Calculated properties

Crystal	Space group	System	Functional	Result
Co4Fe4N	I4/mmm	-	LDA	density of states within about 0.2 eV of the Fermi level 1.035 states/eV per atom; spin polarisation near the Fermi level -52.09 %; largest spin moment on one atom 2.192 μB
AlPb4Ca5	P4/mmm	at 2 GPa	WC	density of states within about 0.2 eV of the Fermi level 0.386 states/eV per atom
WPd3Se5	R3	-	GGA-PBEsol	density of states within about 0.2 eV of the Fermi level 0.476 states/eV per atom
epsilon-SnCu3	Pmmn	-	optPBE-vdW	density of states within about 0.2 eV of the Fermi level 0.278 states/eV per atom